First-principles data

vapor-phase elimination of atomic O from AsO2F to give AsOF by ωB97M-V//ωB97X-D3(BJ) (remark: not checked against measurements) => bond dissociation energy at 0 K 2.48 eV
W [Pm-3n, cubic], shear displacement by [100] across the (011) plane, slip between atomic layers separated by 0.89 Å by DFT (r2SCAN) => Burgers vector magnitude of the slip 5.054 Å
CH2CHCO + O → CHCHCO + OH reaction with all species adsorbed on Co(0001) by rev-vdW-DF2 (remark: not checked against measurements) => surface reaction energy ΔE, each adsorbate in its own cell 0.19 eV
electron-induced heterolytic cleavage FeOF2 → FeOF⁺ + F⁻ in the gas phase by PBE0-D3(BJ)//ωB97X-D3(BJ) (remark: not checked against measurements; a ground state's spin is unsure) => reaction threshold energy from thermochemistry at 0 K 10.95 eV